Formula  Symmetry  System  Method  Result  observed
Ra4As3PH4  R3m  -  HSE06 hybrid DFT  computed bandgap 1.59 eV  -
KNaS2O5  P21/m  -  r2SCAN meta-GGA  average volume per atom 17.9 Å³/atom  -
B-Ta2O5  C2/c  at a pressure of 3 GPa  HISS  computed bandgap 5.59 eV  Ta2O5 (phase not stated) at ambient pressure: band gap 3.9 eV
Lu4O  Pm-3m  -  HSEsol  mean density of states in a window of roughly ±0.2 eV centred on EF 1.021 states/eV per atom  -
CoGe4  Ccce  -  HSE06 hybrid DFT  average volume per atom 15.9 Å³/atom  -
Co2NbSi2  I4/mmm  biaxial ε∥ = +0.8%, (100) plane  DFT (PBEsol)  lowest Γ-point phonon frequency excluding acoustic modes (imaginary reported as negative) 148.5 cm⁻¹  -
NaLiMg2B2N4  C222  -  r2SCAN meta-GGA  conduction-band effective mass 0.46 m₀  -
Cs3RbBr3I  Amm2  -  evGW0@r2SCAN  computed bandgap 6.63 eV  -
ZnSnSb2  I-42d  -3% uniaxial strain along [110]  r2SCAN meta-GGA  lattice parameter along the a axis 6.220 Å; c-axis lattice parameter 12.85 Å; ρ 5.717 g cm⁻³; average nearest-neighbour interatomic distance 2.669 Å; min. Sb–1NN distance 2.621 Å; longest Sb bond length in the first coordination shell 2.833 Å  unstrained ZnSnSb2 (chalcopyrite, I-42d): a = 6.273, c = 12.546 Å (298 K), density 5.752 g/cm³ (X-ray)
hcp Co  -  shear strain of +3% between the [1-100] and [0001] directions  PBEsol+SOC  mean density of states in a window of roughly ±0.2 eV centred on EF 0.872 states/eV per atom; largest local magnetic moment (spin contribution) 1.582 Bohr magnetons; magnitude of the largest atomic orbital magnetic moment 0.068 Bohr magnetons  unstrained Co (P63/mmc): ordered moment 1.72 μB (for Co, 0 K, neutron diffraction)
PbZnS2  Pmn21  at a pressure of 4 GPa  vdW-DF-cx  computed bandgap 0.85 eV  -
BeZnTe2  P3m1  -  PET-OMat-S (machine-learned potential)  bulk modulus B0 49 GPa  -